cubic TiZrLaKO6 (F-43m) by MACE-MPA-0 (machine-learned potential) => atomic volume 13 Å³/atom
monoclinic Co6Hf4ZnMg3 (Pm) by vdW-DF2 => heat of formation -0.2 eV atom⁻¹